r²SCAN+rVV10 run on Ag2CdSiTe2Se2 (C2) finished: density = 5.73 g/cm³, energy above competing phases = 60 meV/atom, cohesive energy = 3.15 eV/atom
r2SCAN run on FeTa3N6 (Cm) finished: density = 9.22 g/cm³, energy above competing phases = 64 meV/atom, cohesive energy = 6.71 eV/atom, states at Fermi level = 0.05 per eV per atom
r2SCAN run on VSi₃C₃H₂S₂ (P3m1) finished: density = 2.83 g/cm³, cohesive energy = 5.17 eV/atom, states at Fermi level = 0.104 per eV per atom
r²SCAN+rVV10 run on TiF₄ (titanium(IV) fluoride) (P-42₁m) finished: density = 3.37 g/cm³, cohesive energy = 5.35 eV/atom [experiment: TiF4 (Pnma): density = 2.798 g/cm³ (293.7 K), cohesive energy = 5.06 eV per atom (heats of formation)]
r2SCAN run on IrTaO₄ (Cmmm) finished: density = 10.72 g/cm³, cohesive energy = 6.42 eV/atom, states at Fermi level = 0.163 per eV per atom
r2SCAN run on MgVBe₂ (Pmm2) finished: density = 2.99 g/cm³, energy above competing phases = 49 meV/atom, cohesive energy = 3.63 eV/atom, states at Fermi level = 0.43 per eV per atom
PBEsol run on Ba₁₃Nb₆Mo₁₀O₄₈ (C2) finished: density = 6.61 g/cm³, energy above competing phases = 16 meV/atom, states at Fermi level = 0.26 per eV per atom
r²SCAN+rVV10 run on Hf₂SnO₆ (P2₁/c) finished: density = 9.09 g/cm³, energy above competing phases = 41 meV/atom
r²SCAN+U run on ferberite (ferrous tungstate) finished: density = 7.46 g/cm³, energy above competing phases = -78 meV/atom [experiment: density = 7.5 g/cm³ (ferberite, natural mineral)]
r2SCAN run on Co₃B₇O₁₃Br (Cc) finished: density = 4.06 g/cm³, energy above competing phases = 7 meV/atom, cohesive energy = 6.18 eV/atom
r²SCAN+rVV10 run on GeAs2Se5 (R-3m), no spin finished: density = 5.60 g/cm³, cohesive energy = 3.08 eV/atom, states at Fermi level = 0.218 per eV per atom
r²SCAN+rVV10 run on Nb₅Se₄ (I4/m) finished: density = 7.69 g/cm³, cohesive energy = 5.78 eV/atom, states at Fermi level = 0.526 per eV per atom